Simulation summary

MACE-MPA-0 (machine-learned potential) predicts that In3AlP3As (Cm) has a lowest zone-centre optic mode frequency (negative when imaginary) of 56.77 cm^-1.